Computed values

## InGaZnO4 quenched into the amorphous state at 3 K ps⁻¹, In atom (bonded to 4 O and 1 H; to 4 O without the defect; 1.85 Å from the defect) at an O vacancy holding one H (charge -1; as H on metal; the missing O was bonded to 2 Ga and 1 Zn; nearest metals Zn at 1.4 Å, Ga at 1.4 Å, Ga at 2.0 Å, Zn at 3.4 Å and Zn at 3.7 Å)
HSE06 on r2SCAN geometries results
remark: such values missed their lab check, which had only other elements; a learned potential made the glass; it may ionize in a larger cell; metals trap two of the electrons, and in HSE06 such forms are almost never as stable as charge +1
C_Q (e²qQ/h) of ¹¹⁵In: 321 MHz